formula, space group, theory, result
Sc6AsP5, C2/m, DFT-r2SCAN, elastic constant (C44) 80.0 GPa; elastic constant (C55) 79.6 GPa; elastic constant (C66) 67.5 GPa; elastic constant (C15) -17.2 GPa; elastic constant (C25) 17.5 GPa; elastic constant (C35) 0.2 GPa
CoVO3, P-1, r2SCAN+U, elastic constant (C24) 11.6 GPa; elastic constant (C25) 5.4 GPa; elastic constant (C26) 1.1 GPa; elastic constant (C34) 8.6 GPa; elastic constant (C35) 9.2 GPa; elastic constant (C36) -2.1 GPa